GaAlN2 [Cm] / SCAN / calculated widest gap near the Fermi level: 3.529 eV / calculated gap between filled and empty levels: 3.529 eV